First-principles data

Formula & Symmetry & Case & Theory & Remark & Valence band maximum below the vacuum level [eV] \\
\hline
tetragonal Hg$_2$ZnSTe$_2$ & I$\bar{4}$m2 & (100) surface, slab thickness = 4.3 Å & r2SCAN & - & 5.29 \\
SnTiO$_3$ & - & neutral vacant Sn site in a sheet, simulation box of 30 atoms & HISS & doubtful & 6.81 \\
Ba4SiGe & R-3m & (11-20) surface, 5.5 Å film & PBEsol & - & 2.28 \\
Pb2SnS3 & Pmmn & (010) surface, 18.6 Å film & LDA & - & 4.58 \\